Crystal	Symmetry	Functional	Vibrational free energy (50 K) [meV/atom]	Vibrational free energy (100 K) [meV/atom]	Vibrational free energy (200 K) [meV/atom]	Vibrational free energy (298 K) [meV/atom]	Vibrational free energy (600 K) [meV/atom]	Vibrational free energy (1000 K) [meV/atom]
HfNiGe	F-43m	r²SCAN	34	31	15	-12	-136	-360